At the r2SCAN+rVV10 with HSE06 band edges level, the zirconium oxysulfide (110) [P2$_1$3]/copper gallium sulfide (101) [I$\bar{4}$2d] heterojunction shows a valence band offset ΔE$_v$ (positive if lower in CuGaS$_2$) of -1.25 eV and a conduction band offset ΔE$_c$ (positive if lower in CuGaS$_2$) of 0.0476 eV.
According to r2SCAN+rVV10, P63/mmc BaNiO3(10-10) on P3121 GeO2(10-10) has a shortest distance across the interface of 1.87 Å and an interface dipole potential step ΔV of -3.51 eV.
According to r2SCAN+rVV10 with HSE06 band edges, Ag(111) on SrHfO3(001) (orthorhombic perovskite structure) has an n-SBH of 2.22 eV.
According to r2SCAN+rVV10 with HSE06 band edges, the titanium dioxide (101) [P4$_2$/mnm]/ditellurium pentoxide (001) [P2$_1$] heterojunction has a valence band offset ΔE$_v$ (positive if lower in Te$_2$O$_5$) of 0.301 eV and a conduction band offset ΔE$_c$ (positive if lower in Te$_2$O$_5$) of 0.341 eV.
At the r2SCAN+rVV10 with HSE06 band edges level, I4/mcm Ta2B(001) on Pnma Sb2Se3(100) (remark: this method failed a lab check: a barrier's change between two metals on one substrate) shows an n-SBH of 0.763 eV and a p-SBH of 0.577 eV.
According to r2SCAN+rVV10, magnesium germanium arsenide (110) [I$\bar{4}$2d] on gallium arsenide (110) [F$\bar{4}$3m] has a work of separation of 1.57 J/m2, a shortest distance across the interface of 2.41 Å and an interface dipole potential step ΔV of -0.244 eV.
At the r2SCAN+rVV10 level, Pnnm InS(100) on Pm-3m SrZrO3(100) shows a work of separation of 0.288 J/m2, a shortest distance across the interface of 3.06 Å and an interface dipole potential step ΔV of 0.721 eV.
According to r2SCAN+rVV10 with HSE06 band edges, the silver aluminum selenide (110) [I$\bar{4}$2d]/Mg$_2$NF (101) [I4$_1$/amd] heterojunction has a valence band offset ΔE$_v$ (positive if lower in Mg$_2$NF) of 0.936 eV and a conduction band offset ΔE$_c$ (positive if lower in Mg$_2$NF) of -0.424 eV.
At the r2SCAN+rVV10 level, nickel monoaluminide (110) [Pm$\bar{3}$m] on rubidium manganese fluoride (110) [Pm$\bar{3}$m] shows a shortest distance across the interface of 1.81 Å and an interface dipole potential step ΔV of 0.977 eV.
At the r2SCAN+rVV10 level, trititanium aluminide (0001) [P6$_3$/mmc] on aluminum fluoride (10$\bar{1}$1) [R$\bar{3}$c] shows a shortest distance across the interface of 2.04 Å and an interface dipole potential step ΔV of -1.79 eV.
According to r2SCAN+rVV10, gallium oxide (0001) [R$\bar{3}$c] on rubidium selenide (111) [Fm$\bar{3}$m] has a work of separation of 0.809 J/m2, a shortest distance across the interface of 2.61 Å and an interface dipole potential step ΔV of 2.95 eV.
According to r2SCAN, Zn$_2$SnS$_4$ [I$\bar{4}$2m] has a shear modulus of elasticity of 25 GPa and a Young's modulus of 62 GPa.
According to r2SCAN+rVV10, arsenic trisulfide (010) [P2$_1$/c] on lead selenide (111) [Fm$\bar{3}$m] has a work of separation of 0.260 J/m2, a shortest distance across the interface of 3.21 Å and an interface dipole potential step ΔV of 0.00706 eV.
According to r2SCAN+rVV10 with HSE06 band edges, the dysprosium oxide (110) [Ia$\bar{3}$]/zinc sulfide (110) [F$\bar{4}$3m] heterojunction (remark: 4f levels left out) has a valence band offset ΔE$_v$ (positive if lower in ZnS) of -1.53 eV and a conduction band offset ΔE$_c$ (positive if lower in ZnS) of 0.559 eV.
At the r2SCAN+rVV10 level, F-43m LiZnN(110) on Cc BiScO3(010) shows a work of separation of 1.39 J/m2 and a shortest distance across the interface of 1.73 Å.
At the HSE06 with spin–orbit coupling level, GaP/GaAs on GaAs0.8125P0.1875(001) shows a conduction band offset ΔE$_c$ (positive if lower in GaP) of -0.00393 eV, a valence band offset ΔE$_v$ (positive if lower in GaAs) of -0.364 eV, a calculated band gap E$_g$ of GaP of 1.72 eV and a calculated band gap E$_g$ of GaAs of 1.35 eV.